DFT results

VSe2 (vanadium(IV) selenide), 2D form, fixed TaSe2 cell
functional: DFT-PBE
average nearest-neighbor distance ⟨dNN⟩: 2.527 Å
vertical distance between the top and bottom atoms: 3.031 Å
⟨dNN⟩ (V site, 6-fold coordination): 2.527 Å

La5Pb3Br [P6_3/mcm], fixed La5Pb3Cl cell
functional: DFT-PBEsol
average nearest-neighbor distance ⟨dNN⟩: 3.216 Å
⟨dNN⟩ (Br site, 8-fold coordination): 3.153 Å

CdZn7S8 [P3m1], +3.6% shear strain between [0001] and [1-100]
functional: DFT-PBE
average nearest-neighbor distance ⟨dNN⟩: 2.365 Å
min. Cd–1NN distance: 2.492 Å
distance from Cd to its farthest first-shell neighbor: 2.551 Å

TiNbO4 [I-4m2], +2.4% biaxial strain in the (001) plane, other dimensions held
functional: DFT-PBEsol
average nearest-neighbor distance ⟨dNN⟩: 2.009 Å
min. O–1NN distance: 2.003 Å
distance from O to its farthest first-shell neighbor: 2.035 Å